Simulation summary

HI* on the Si-terminated hexagonal MoSi2(10-11) surface; rev-vdW-DF2 (remark: this method missed its lab check on binding energies; some starts fell apart, so it may be short-lived); G_ads (harmonic), 10 Pa, 200 °C 0.71 eV; G_ads (harmonic), 10 Pa, 300 °C 0.92 eV; G_ads (harmonic), 10 Pa, 400 °C 1.13 eV
surface-bound SiH2Br2 on (210)-oriented HfSi (silicon termination, axial lengths b < c < a); rev-vdW-DF2 (remark: this method missed its lab check on binding energies; some starts fell apart, so it may be short-lived); G_ads (harmonic), 10 Pa, 200 °C -0.76 eV; G_ads (harmonic), 10 Pa, 300 °C -0.50 eV; G_ads (harmonic), 10 Pa, 400 °C -0.25 eV